Formula & Symmetry & Theory & Result \\
\hline
AsMn$_{2}$Pt$_{9}$ & P4/mmm, No. 123 & r²SCAN & mean Bader atomic volume of manganese 9.5 Å³; mean Bader atomic volume of platinum 16.6 Å³; mean Bader atomic volume of arsenic 13.7 Å³ \\
LiBe2AsH2 & P21/m & r²SCAN & mean Bader atomic volume of lithium 4.0 Å³; mean Bader atomic volume of beryllium 2.2 Å³; mean Bader atomic volume of arsenic 41.3 Å³; mean Bader atomic volume of hydrogen 12.6 Å³ \\
GeIr$_{3}$Zr$_{2}$ & R$\bar{3}$m, No. 166 & r²SCAN & mean Bader atomic volume of zirconium 13.5 Å³; mean Bader atomic volume of iridium 19.8 Å³; mean Bader atomic volume of germanium 13.1 Å³ \\
Ca4Mg3In & R-3m & r²SCAN & mean Bader atomic volume of calcium 17.5 Å³; mean Bader atomic volume of magnesium 39.6 Å³; mean Bader atomic volume of indium 53.1 Å³ \\
EuLa$_{3}$O$_{14}$Zr$_{4}$ & R$\bar{3}$m, No. 166 & r²SCAN & mean Bader atomic volume of lanthanum 18.1 Å³; mean Bader atomic volume of europium 15.6 Å³; mean Bader atomic volume of zirconium 10.1 Å³; mean Bader atomic volume of oxygen 14.4 Å³ \\
Ba4ErRu3O12 & Cm & r²SCAN & mean Bader atomic volume of barium 22.8 Å³; mean Bader atomic volume of erbium 11.9 Å³; mean Bader atomic volume of ruthenium 10.0 Å³; mean Bader atomic volume of oxygen 13.0 Å³ \\
ScHf4Ti & C2 & r²SCAN & mean Bader atomic volume of scandium 12.7 Å³; mean Bader atomic volume of hafnium 25.2 Å³; mean Bader atomic volume of titanium 16.6 Å³ \\
C$_{8}$H$_{24}$Cl$_{2}$CuN$_{4}$O$_{8}$ & P$\bar{1}$, No. 2 & r2SCAN+rVV10 & mean Bader atomic volume of nitrogen 10.0 Å³; mean Bader atomic volume of hydrogen 5.6 Å³; mean Bader atomic volume of copper 10.6 Å³; mean Bader atomic volume of carbon 8.1 Å³; mean Bader atomic volume of oxygen 16.3 Å³; mean Bader atomic volume of chlorine 5.4 Å³ \\
C$_{15}$H$_{16}$Br$_{2}$Cl$_{2}$O$_{4}$V & P2/c, No. 13 & r2SCAN+rVV10 & mean Bader atomic volume of vanadium 9.2 Å³; mean Bader atomic volume of hydrogen 5.8 Å³; mean Bader atomic volume of carbon 8.9 Å³; mean Bader atomic volume of oxygen 15.9 Å³; mean Bader atomic volume of bromine 34.0 Å³; mean Bader atomic volume of chlorine 29.5 Å³ \\
Sr3Al2Ge4 & C2/m & r²SCAN & mean Bader atomic volume of strontium 20.4 Å³; mean Bader atomic volume of aluminum 16.0 Å³; mean Bader atomic volume of germanium 33.7 Å³ \\
KTiPSe5 & C2/m & r2SCAN+rVV10 & mean Bader atomic volume of potassium 22.9 Å³; mean Bader atomic volume of titanium 9.8 Å³; mean Bader atomic volume of phosphorus 15.2 Å³; mean Bader atomic volume of selenium 34.5 Å³ \\
CuGe$_{2}$LaPd & P4/nmm, No. 129 & r²SCAN & mean Bader atomic volume of lanthanum 21.6 Å³; mean Bader atomic volume of palladium 20.3 Å³; mean Bader atomic volume of copper 15.2 Å³; mean Bader atomic volume of germanium 18.7 Å³ \\
HfTiW & Imma, No. 74 & r²SCAN & mean Bader atomic volume of hafnium 17.0 Å³; mean Bader atomic volume of titanium 12.5 Å³; mean Bader atomic volume of tungsten 25.2 Å³ \\
Bi$_{2}$GeO$_{5}$ & Cm, No. 8 & r²SCAN & mean Bader atomic volume of bismuth 21.8 Å³; mean Bader atomic volume of germanium 7.2 Å³; mean Bader atomic volume of oxygen 15.4 Å³ \\
KMoO$_{7}$P$_{2}$ & P2$_{1}$/c, No. 14 & r2SCAN+U & mean Bader atomic volume of potassium 20.4 Å³; mean Bader atomic volume of molybdenum 12.8 Å³; mean Bader atomic volume of phosphorus 2.8 Å³; mean Bader atomic volume of oxygen 16.0 Å³ \\
Ag$_{2}$Al$_{2}$Ga & R$\bar{3}$m, No. 166 & r²SCAN & mean Bader atomic volume of silver 19.2 Å³; mean Bader atomic volume of gallium 20.0 Å³; mean Bader atomic volume of aluminum 12.4 Å³ \\